Formula, System, Method, Remark, Result
"O-covered TiN(111) (1 ML O in the sites the next N layer would occupy), 1/3 of the O carrying H", "reaction Ru(PhEt)(Et-chd) → Ru(PhEt)* + Et-chd (with further changes of bonds; Ru(PhEt)(Et-chd) = (1-ethyl-1,4-cyclohexadiene)(ethylbenzene)ruthenium), supercell area 0.93 nm², p_gas = 10 Pa", transition-state theory on rev-vdW-DF2//r2SCAN+rVV10, "this method missed its lab check on sticking probabilities; from a constrained structure, not a true saddle; with estimated vibrations", log10 of the probability of reaction per gas-surface collision at 250 °C -10.7
clean distorted cubic-phase TaN(100), "reaction MoO2(acac)2 → C10H13MoO6* + H* (by C-H scission, on the surface's metal atoms; MoO2(acac)2 = bis(acetylacetonato)dioxomolybdenum), supercell area 1.54 nm², p_gas = 10 Pa", transition-state theory on rev-vdW-DF2//r2SCAN+rVV10, this method missed its lab check on sticking probabilities; a structure isn't fully relaxed; crowded by its periodic images; its electronic state is in doubt; other bonds change too; the ideal slab's distortion is peculiar to this cell, log10 of the probability of reaction per gas-surface collision at 250 °C 0.0
bare Ru(0001), "reaction TiBr4 → TiBr3* + Br* at a full inhibitor layer of aniline (bound by aniline → C6H6N* + ½ H2; 1.9 per nm²), less one molecule per cell,, 1.57 nm² cell, gas at 10 Pa", transition-state theory on r2SCAN+rVV10, "not checked against measurements; from a constrained structure, not a true saddle; with estimated vibrations", log10 of the probability of reaction per gas-surface collision at 400 °C 0.0
"Si(100)-(2×1), with one H on each dimer atom, carrying the product of Si-H* + MoO2Cl2 → Si-MoO2Cl* + HCl (with one of its O inserted into a bond of the surface)", "reaction MoOCl(μ-O)* + H2 → MoHO(μ-O)* + HCl, supercell area 1.18 nm², p_gas = 10 Pa", transition-state theory on r2SCAN+rVV10, not checked against measurements; a barrierless path may exist; a lower path may exist; a spin crossing wasn't calculated; a structure isn't fully relaxed; the precursor's own reaction is doubtful, log10 of the probability of reaction per gas-surface collision at 250 °C -14.3
"amorphous SiO2 with 4.1 OH per nm², carrying the product of O-H* + CoCp(CO)2 → O-Co(CO)2* + CpH", "reaction Co(CO)2* + H2 → Co(CO)(H2)* + CO, 1.45 nm² cell, gas at 10 Pa", transition-state theory on ωB97M-V//r2SCAN+rVV10, not checked against measurements; a lower path may exist; no saddle was found; one patch of a glass that a learned potential made; the precursor's own reaction is doubtful; the slab has a lower form, log10 of the probability of reaction per gas-surface collision at 250 °C -8.3
bare Cu(111) slab, "reaction [C2H5S]* + Ru(EtCp)2 → EtCp* + [C2H5S]Ru(EtCp) (Ru(EtCp)2 = bis(ethylcyclopentadienyl)ruthenium) at a full inhibitor layer of ethanethiol (bound by EtSH → C2H5S* + ½ H2; 6.1 per nm²), supercell area 1.48 nm², p_gas = 10 Pa", transition-state theory on optB88-vdW//r2SCAN+rVV10, "not checked against measurements; a higher saddle may lie on the way; a surface atom is drawn up, over an unknown barrier; an inhibitor lifts off the surface, over an unknown barrier; from a constrained structure, not a true saddle; with estimated vibrations", log10 of the probability of reaction per gas-surface collision at 250 °C -34.9
bare W(110) slab, "reaction SiH2I2 → SiH2I* + I* at a full inhibitor layer of aniline (bound by aniline → C6H6N* + ½ H2; 2.7 per nm²), less one molecule per cell,, supercell area 1.48 nm², p_gas = 10 Pa", transition-state theory on rev-vdW-DF2//r2SCAN+rVV10, not checked against measurements; an upper limit; with estimated vibrations, log10 of the probability of reaction per gas-surface collision at 400 °C 0.0
amorphous Si3N4 surface with 4.3 NH2 nm⁻² and 4.3 NH nm⁻², "reaction N-H* + Ru(EtCp)(NC4H4) → N-Ru(EtCp)* + pyrrole (Ru(EtCp)(NC4H4) = (ethylcyclopentadienyl)(pyrrolyl)ruthenium), supercell area 1.16 nm², p_gas = 10 Pa", transition-state theory on rev-vdW-DF2//r2SCAN+rVV10, this method missed its lab check on sticking probabilities; its edge-sharing tetrahedra may be unusually reactive; one patch of a glass that a learned potential made; the slab has a lower form, log10 of the probability of reaction per gas-surface collision at 250 °C -9.0
amorphous HfO2 with 6.7×10¹⁴ OH/cm², "reaction [C6H5O3P]H* + Hf(NMe2)4 → [C6H5O3P]Hf(NMe2)3* + HNMe2 (Hf(NMe2)4 = tetrakis(dimethylamido)hafnium) at a full inhibitor layer of phenylphosphonic acid (bound by PhPO3H2 + OH* → PC6H5O3* + H* + H2O; 3.3 per nm²), less one molecule per cell,, supercell area 1.19 nm², p_gas = 10 Pa", transition-state theory on optB88-vdW//r2SCAN+rVV10, not checked against measurements; an upper limit; one patch of a glass that a learned potential made; the reference layer relaxed to a lower form; with estimated vibrations, log10 of the probability of reaction per gas-surface collision at 250 °C 0.0
"amorphous MoO3 with 4.1 OH per nm² (a model of molybdenum's native oxide), carrying the product of Ru(dmbd)(CO)3 → Ru(dmbd)(CO)2* + CO", "reaction Ru(dmbd)(CO)2* + H2 → Ru(dmbd)(CO)2(H2) (which leaves the surface), supercell area 1.46 nm², p_gas = 10 Pa", transition-state theory on rev-vdW-DF2//r2SCAN+rVV10, not checked against measurements; a lower path may exist; a spin crossing wasn't calculated; no saddle was found; one patch of a glass that a learned potential made; the precursor's own reaction is doubtful, log10 of the probability of reaction per gas-surface collision at 250 °C -9.4
clean (110) surface of NiAl, "reaction [C4H9S]* + MoO2Cl2 → Cl* + [C4H9S]MoO2Cl at a full inhibitor layer of butanethiol (bound by BuSH → C4H9S* + ½ H2; 6.5 per nm²), less one molecule per cell,, supercell area 0.92 nm², p_gas = 10 Pa", transition-state theory on optB88-vdW//r2SCAN+rVV10, "not checked against measurements; from a constrained structure, not a true saddle; the products lie above the transition state; the reference layer relaxed to a lower form; the top may be a constrained point on the way into the layer; with estimated vibrations", log10 of the probability of reaction per gas-surface collision at 400 °C -0.1
bare Mo(110) slab, "reaction MoF6 → MoF6* (between the inhibitors) at a full inhibitor layer of trimethoxy(propyl)silane (bound by Si(nPr)(OMe)3 → SiC5H13O2* + CH2O* + ½ H2; 2.0 per nm²), supercell area 1.54 nm², p_gas = 10 Pa", transition-state theory on rev-vdW-DF2//r2SCAN+rVV10, "not checked against measurements; from a constrained structure, not a true saddle; the top may be a constrained point on the way into the layer; with estimated vibrations", log10 of the probability of reaction per gas-surface collision at 400 °C 0.0